First-principles data

Within optB88-vdW, Pt9 Sc1 Sn2 (P4/mmm) is found to have a N(E) within ~0.4 eV of EF of 0.479 states/eV per atom.
Within SOGGA, the H_i^0 defect in Hf1 Mg3 Ni4 (P4/mmm) (32-atom cell) is found to have a N(E) within ~0.4 eV of EF of 0.584 states/eV per atom.
Within DFT-r2SCAN, a neutral Ge vacancy (4-fold site) in Sr2Mg4InGe3 (P-4m2) (30-atom cell) is found to have a N(E) within ~0.4 eV of EF of 0.253 states/eV per atom.
The Ti_Al^0 defect in Al3 Co2 Ti3 (P-62m) (24-atom cell) was studied in DFT-HSE06, where its N(E) within ~0.4 eV of EF equals 0.445 states/eV per atom.
The Li_Ag defect in Ag1 Al7 Ca2 (P4mm) (1 in 4) was studied in DFT-HSE06, where its N(E) within ~0.4 eV of EF equals 0.202 states/eV per atom.
A15 Cr3Pt was studied in DFT-HSE06, where its N(E) within ~0.4 eV of EF equals 1.075 states/eV per atom.
Within r2SCAN+rVV10, the Ge_Sb defect in S1 Sb3 Te4 Y8 (R-3m) (1 in 6) is found to have a N(E) within ~0.4 eV of EF of 0.395 states/eV per atom.
The Pd_Pt defect (11-fold site) in Al1 Hf1 Pt5 (P4/mmm) (1 in 20) was studied in HISS, where its N(E) within ~0.4 eV of EF equals 0.220 states/eV per atom.
Within DFT-HSE06, ordered Hf0.5Zr0.5V2 (F-43m) is found to have a N(E) within ~0.4 eV of EF of 1.670 states/eV per atom.
The Nb_Ti defect (14-fold site) in Co4 Ti3 Zn1 (R-3m) (1 in 12) was studied in DFT-PBEsol, where its N(E) within ~0.4 eV of EF equals 0.770 states/eV per atom, its DOS spin polarization near EF equals 24.08 %, its total spin moment per cell equals 7.876 μ_B and its largest single-site spin moment (m_max) equals 0.730 μ_B.
The In_Al defect (next to 6 Al, 3 Cu and 3 W) in ordered W0.5Mo0.5CuAl4 (P312) (1 in 24) was studied in optB86b-vdW, where its N(E) within ~0.4 eV of EF equals 0.575 states/eV per atom.
B1 Pd3 (Pnma) was studied in HSEsol, where its N(E) within ~0.4 eV of EF equals 0.279 states/eV per atom.
A neutral Te vacancy (next to 2 Cd, 2 Pb and 2 Sn) in Pb3CdSn2Te6 (Pm) (24-atom cell) was studied in DFT-HSE06, where its N(E) within ~0.4 eV of EF equals 0.161 states/eV per atom.
Within DFT-r2SCAN, the Pd_Ag defect (site 2 of 3) in Ag3 Cu5 (P4mm) (1 in 12) is found to have a N(E) within ~0.4 eV of EF of 0.284 states/eV per atom.
The Be_Si defect in B20 NiSi (1 in 16) was studied in HSEsol, where its N(E) within ~0.4 eV of EF equals 0.213 states/eV per atom.
The Ar_i^0 defect in As1 Sc2 Se1 (P4/mmm) (32-atom cell) was studied in BEEF-vdW, where its N(E) within ~0.4 eV of EF equals 0.440 states/eV per atom.
A sheet of Ta3Mo3S5NSe6 (close pair) was studied in DFT-HSE06 (remark: doubtful: the cells may differ in a second way, such as a distortion that only some of them made, so their differences needn't come from the stated change), where its N(E) within ~0.4 eV of EF equals 0.208 states/eV per atom.
The Sn_Ta defect in Ta2 Ti1 (I4/mmm) (1 in 18) was studied in DFT-HSE06, where its N(E) within ~0.4 eV of EF equals 1.100 states/eV per atom.
Within DFT-PBEsol, Pt4 Se8 Te2 Ti1 (P3m1) is found to have a N(E) within ~0.4 eV of EF of 0.420 states/eV per atom and a largest single-site spin moment (m_max) of 0.000 μ_B.
Hg1 In2 Te2 (P-1) was studied in DFT (LDA), where its N(E) within ~0.4 eV of EF equals 0.360 states/eV per atom.
The Mn_Ni defect (next to 1 Cr and 11 Ni) in Cr1 Ni8 (I4/mmm) (1 in 24) was studied in DFT-r2SCAN, where its N(E) within ~0.4 eV of EF equals 1.178 states/eV per atom, its DOS spin polarization near EF equals -15.03 %, its total spin moment per cell equals 24.08 μ_B and its largest single-site spin moment (m_max) equals 3.514 μ_B.
Within DFT-PBEsol, Sc5O2 (C2/c) is found to have a N(E) within ~0.4 eV of EF of 1.057 states/eV per atom, a GH of 57.87 GPa, a Young's modulus (Voigt–Reuss–Hill average) of 146.0 GPa and a νH of 0.262.
The Pt_Cu defect in Cu2 La1 Zn2 (I4/mmm) (1 in 10) was studied in DFT-HSE06, where its N(E) within ~0.4 eV of EF equals 0.504 states/eV per atom.
Within DFT-r2SCAN, the Ta_Sc defect in Al2 Sc1 (P63/mmc) (1 in 12) is found to have a N(E) within ~0.4 eV of EF of 0.505 states/eV per atom.
The Ge_Sn^0 defect in ordered Sn0.125Ge0.875 (C2/m) (32-atom cell) was studied in DFT-PBEsol, where its N(E) within ~0.4 eV of EF equals 0.062 states/eV per atom.
Ge7 Ir5 (I4mm) was studied in DFT (LDA), where its N(E) within ~0.4 eV of EF equals 0.389 states/eV per atom.
ordered MoAs0.75P0.25 (Pm) was studied in DFT-PBEsol, where its N(E) within ~0.4 eV of EF equals 0.630 states/eV per atom, its GH equals 99.09 GPa, its Young's modulus (Voigt–Reuss–Hill average) equals 254.7 GPa, its Γ-point frequency of the computational cell's topmost phonon branch equals 379.6 cm-1, its E_mix (ref. MoAs and MoP, both Pnma) equals 8.323 meV per atom and its νH equals 0.285.
The Va_Al^0 defect (site 2 of 4) in Al8 Ca3 La1 (R3m) (48-atom cell) was studied in DFT-PBEsol, where its N(E) within ~0.4 eV of EF equals 0.534 states/eV per atom.
Within DFT-r2SCAN, the Zn_Ge defect in Ge1 Hf2 (I4/mcm) (1 in 8) is found to have a N(E) within ~0.4 eV of EF of 0.525 states/eV per atom.
Within DFT-PBEsol, Ta8PdPt (P-1) is found to have a N(E) within ~0.4 eV of EF of 0.809 states/eV per atom, a GH of 74.98 GPa, a Young's modulus (Voigt–Reuss–Hill average) of 202.1 GPa, a Γ-point frequency of the computational cell's topmost phonon branch of 190.1 cm-1, an E_mix (ref. Ta4Pt and Ta4Pd, both I4/m) of -1.756 meV per atom and a νH of 0.348.
Within MS-B86bl, a neutral Te interstitial in NaZr2AsTe2 (R-3m) (24-atom cell) is found to have a N(E) within ~0.4 eV of EF of 0.277 states/eV per atom.
Within DFT-PBEsol, Zr2VPdN (P4/mmm) is found to have a N(E) within ~0.4 eV of EF of 0.855 states/eV per atom.